Within HSE06, tetragonal Rh3TaTi2 (P4/mmm) is found to have a computed band gap of 0.0 eV. Within PBEsol0, orthorhombic SnSr3Te4 (Pmm2) is found to have a computed band gap of 2.0 eV. Within HISS+SOC, tetragonal CaIr2Sn2(110) (P4/nmm) (6.5 Å film) is found to have a computed band gap of 0.0 eV. tetragonal BrCs2F2I3 (I4mm) was studied in HSE06, where its computed band gap equals 2.6 eV.